- Al(CH3CH(CH2)CH3)Cl adsorbed on Al-terminated D023-ZrAl3(110): rev-vdW-DF2 shortest bond from adsorbate Al to surface Zr 2.80 Å, shortest bond from adsorbate Al to surface Al 2.86 Å, shortest bond from adsorbate Cl to surface Al 2.39 Å, Al-C bond length within the adsorbate 1.99 Å, longest C-C bond length within the adsorbate 1.54 Å, Al-Cl bond length within the adsorbate 2.39 Å